hexagonal Hf (P6$_{3}$/mmc), B interstitial migration
functional: RPBE on rescaled r²SCAN geometries
remark: the same calculation in r2SCAN missed its lab check on diffusivities
migration barrier for diffusion in three dimensions (without zero-point energy): 2.13 eV
migration barrier for diffusion in three dimensions (with zero-point energy from r2SCAN): 2.09 eV

hexagonal HfB$_{2}$ (P6/mmm), H interstitial migration
functional: PBEsol on rescaled r²SCAN geometries
remark: not checked against measurements
migration barrier for diffusion in three dimensions (without zero-point energy): 1.31 eV
migration barrier for diffusion in three dimensions (with zero-point energy from r2SCAN): 1.29 eV

cubic CoSi (P2$_{1}$3), Cl interstitial migration
functional: PBEsol on rescaled r²SCAN geometries
remark: not checked against measurements; the small cell strains the interstitial, raising its energy; the small cell strains the saddle, raising its energy; an unconverged hop may be higher; a lower path may have been missed
migration barrier for diffusion in three dimensions (without zero-point energy): 0.66 eV
migration barrier for diffusion in three dimensions (with zero-point energy from r2SCAN): 0.65 eV

orthorhombic MoN (Pnma), Br interstitial migration, at the energy minimum Br displaces one N atom and sits on its lattice site
functional: r2SCAN
remark: not checked against measurements; the small cell strains the interstitial, raising its energy; the small cell strains the saddle, raising its energy; one hop wasn't confirmed by a DFT saddle, so a barrier may be higher; a lower path may have been missed
migration barrier for diffusion in three dimensions (without zero-point energy): 5.00 eV
migration barrier for diffusion in three dimensions (with zero-point energy): 4.98 eV

tetragonal RuO$_{2}$ (P4$_{2}$/mnm), C interstitial migration
functional: RPBE on rescaled r²SCAN geometries
remark: not checked against measurements; run without spin, though r2SCAN would give the crystal moments; one hop wasn't confirmed by a DFT saddle, so a barrier may be higher
migration barrier for diffusion in three dimensions (without zero-point energy): 1.07 eV
migration barrier for diffusion in three dimensions (with zero-point energy from r2SCAN): 1.04 eV

cubic Ta (Im$\bar{3}$m), B interstitial migration
functional: r²SCAN+rVV10 on rescaled r²SCAN geometries
remark: the same calculation in r2SCAN missed its lab check on diffusivities
migration barrier for diffusion in three dimensions (without zero-point energy): 1.02 eV
migration barrier for diffusion in three dimensions (with zero-point energy from r2SCAN): 0.99 eV

hexagonal VSi$_{2}$ (P6$_{2}$22), C interstitial migration
functional: r²SCAN+rVV10 on rescaled r²SCAN geometries
remark: not checked against measurements; reaching this path from the most stable site may cost more
migration barrier for diffusion in three dimensions (without zero-point energy): 1.46 eV
migration barrier for diffusion in three dimensions (with zero-point energy from r2SCAN): 1.44 eV

tetragonal Ti$_{2}$N (P4$_{2}$/mnm), Ar interstitial migration
functional: r2SCAN
remark: not checked against measurements; in at least one functional the barrier is too small to resolve
migration barrier for diffusion in three dimensions (without zero-point energy): 2.55 eV
migration barrier for diffusion in three dimensions (with zero-point energy): 2.54 eV

TaN (P-62m), C migration by the interstitial mechanism, at rest C takes a site of N and pushes that atom out
functional: r²SCAN+rVV10 on rescaled r²SCAN geometries
remark: not checked against measurements; the lowest interstitial has a host atom off its site, which may take a high barrier to reach; in the undisturbed crystal it would dissolve less, bind to vacancies much more strongly and perhaps move faster; a lower path may have been missed; reaching this path from the most stable site may cost more
migration barrier for diffusion in three dimensions (without zero-point energy): 5.07 eV
migration barrier for diffusion in three dimensions (with zero-point energy from r2SCAN): 5.05 eV

cubic Ni$_{3}$Si (Pm$\bar{3}$m), Br interstitial migration, at the energy minimum Br displaces one Si atom and sits on its lattice site
functional: r2SCAN
remark: not checked against measurements; the small cell strains the interstitial, raising its energy; the small cell strains the saddle, raising its energy; reaching this path from the most stable site may cost more
migration barrier for diffusion in three dimensions (without zero-point energy): 0.72 eV
migration barrier for diffusion in three dimensions (with zero-point energy): 0.72 eV

tetragonal WSi$_{2}$ (I4/mmm), F interstitial migration
functional: PBEsol on rescaled r²SCAN geometries
remark: not checked against measurements
migration barrier for diffusion in three dimensions (without zero-point energy): 0.48 eV
migration barrier for diffusion in three dimensions (with zero-point energy from r2SCAN): 0.46 eV

hexagonal AlTi$_{2}$C (P6$_{3}$/mmc), F interstitial migration
functional: r²SCAN+rVV10 on rescaled r²SCAN geometries
remark: not checked against measurements
migration barrier for diffusion in three dimensions (without zero-point energy): 5.26 eV
migration barrier for diffusion in three dimensions (with zero-point energy from r2SCAN): 5.27 eV

TiAlN2 (I41/amd), Cl migration by the interstitial mechanism, at rest Cl takes a site of N and pushes that atom out
functional: RPBE on rescaled r²SCAN geometries
remark: not checked against measurements; the small cell strains the interstitial, raising its energy; the small cell strains the saddle, raising its energy; a lower path may have been missed
migration barrier for diffusion in three dimensions (without zero-point energy): 3.54 eV
migration barrier for diffusion in three dimensions (with zero-point energy from r2SCAN): 3.53 eV

cubic W (Im$\bar{3}$m), Ar interstitial migration
functional: r²SCAN+rVV10 on rescaled r²SCAN geometries
remark: not checked against measurements; the small cell strains the interstitial, raising its energy; the small cell strains the saddle, raising its energy
migration barrier for diffusion in three dimensions (without zero-point energy): 0.30 eV
migration barrier for diffusion in three dimensions (with zero-point energy from r2SCAN): 0.29 eV

tetragonal Nb$_{4}$N$_{3}$ (I4/mmm), F interstitial migration, at the energy minimum F displaces one N atom and sits on its lattice site
functional: r²SCAN+rVV10 on rescaled r²SCAN geometries
remark: not checked against measurements; the lowest interstitial has a host atom off its site, which may take a high barrier to reach
migration barrier for diffusion in three dimensions (without zero-point energy): 3.20 eV
migration barrier for diffusion in three dimensions (with zero-point energy from r2SCAN): 3.22 eV

hexagonal Ti$_{5}$Si$_{3}$ (P6$_{3}$/mcm), Ar interstitial migration
functional: r2SCAN
remark: not checked against measurements
migration barrier for diffusion in three dimensions (without zero-point energy): 6.01 eV
migration barrier for diffusion in three dimensions (with zero-point energy): 6.01 eV

trigonal Ta$_{2}$C (P$\bar{3}$m1), Cl interstitial migration, at the energy minimum Cl displaces one C atom and sits on its lattice site
functional: r²SCAN+rVV10 on rescaled r²SCAN geometries
remark: not checked against measurements; the lowest interstitial has a host atom off its site, which may take a high barrier to reach; in the undisturbed crystal it would dissolve less, bind to vacancies more strongly and perhaps move faster; one hop wasn't confirmed by a DFT saddle, so a barrier may be higher; reaching this path from the most stable site may cost more
migration barrier for diffusion in three dimensions (without zero-point energy): 3.77 eV
migration barrier for diffusion in three dimensions (with zero-point energy from r2SCAN): 3.76 eV

trigonal Ta$_{2}$N (P$\bar{3}$1m), S interstitial migration, at the energy minimum S displaces one N atom and sits on its lattice site
functional: RPBE on rescaled r²SCAN geometries
remark: not checked against measurements; the lowest interstitial has a host atom off its site, which may take a high barrier to reach; in the undisturbed crystal it would dissolve less, bind to vacancies more strongly and perhaps move faster; reaching this path from the most stable site may cost more
migration barrier for diffusion in three dimensions (without zero-point energy): 2.85 eV
migration barrier for diffusion in three dimensions (with zero-point energy from r2SCAN): 2.84 eV

hexagonal AlTi$_{2}$N (P6$_{3}$/mmc), C interstitial migration, at the energy minimum C displaces one N atom and sits on its lattice site
functional: RPBE on rescaled r²SCAN geometries
remark: not checked against measurements; the lowest interstitial has a host atom off its site, which may take a high barrier to reach; in the undisturbed crystal it would dissolve less, bind to vacancies more strongly and perhaps move faster; reaching this path from the most stable site may cost more
migration barrier for diffusion in three dimensions (without zero-point energy): 4.32 eV
migration barrier for diffusion in three dimensions (with zero-point energy from r2SCAN): 4.29 eV